compound & symmetry & functional & result \\
\hline
Y2AsP & P4/mmm & DFT-r2SCAN & reflectivity (450 nm) 35 %; reflectivity (550 nm) 35 %; reflectivity (633 nm) 37 %; reflectivity (650 nm) 37 % \\
CsYbS2 & R-3m & DFT-HSE06 & largest magnitude of the magnetisation integrated over one Yb-centred atomic sphere 0.97 μB \\
Pb₂Br₃Cl & C2/m & r²SCAN with spin–orbit coupling & spin-splitting energy ΔE (VB) 0.00 meV; linear spin-splitting coefficient for holes 0.00 eV Å; conduction-band spin splitting Δ_c 0.00 meV; conduction-band spin-splitting constant α 0.00 eV Å \\
Na2LiAgSe2 & Ibam & DFT-r2SCAN & energy above the convex hull 0.0 meV/atom; energy of cohesion 3.00 eV per atom; calculated density 4.23 g/cm³ \\
HfZrCu₂Ge₄ & P4mm & DFT-r2SCAN & CIELAB lightness L* 79; a* value -3; b* coordinate in CIELAB colour space 6; C*_ab 6 \\
Cs₃RbAg₂As₂ & Pm & DFT-HSE06 & theoretical minimum vertical gap between the valence and conduction bands 1.61 eV; theoretical electronic band gap E_g with SOC included 1.61 eV \\
MgCu₄Ag & F-43m & DFT-r2SCAN & C11 170 GPa; C12 93.7 GPa; C44 53.2 GPa \\
Zr4PSe5 & C2/m & DFT-r2SCAN & shear modulus μ 43.9 GPa; Young's modulus 108 GPa; Poisson's ratio (μ) 0.23; calculated density 5.66 g/cm³; inverse volume compressibility 66.5 GPa; universal anisotropy 0.59 \\
ScRhSi & Pnma & DFT-r2SCAN & ε′(633 nm) 6.8; ε″(633 nm) 17 \\
Ca₃ZrNb₂N₆ & C2/m & DFT-r2SCAN & Zr 4d orbital occupancy per atom 2.2; normalized first moment of the occupied Zr 4d projected density of states about E_F -4.43 eV; Nb 4d orbital occupancy per atom 3.1; normalized first moment of the occupied Nb 4d projected density of states about E_F -4.56 eV; N 2p orbital occupancy per atom 4.4; normalized first moment of the occupied N 2p projected density of states about E_F -4.18 eV \\
Dy₄CrGa₁₂ & Im-3m & DFT-r2SCAN & E_f -0.56 eV per atom \\
SrAg(CO₃)₂ & C2/c & DFT-r2SCAN & V/N 13.6 Å^3/atom \\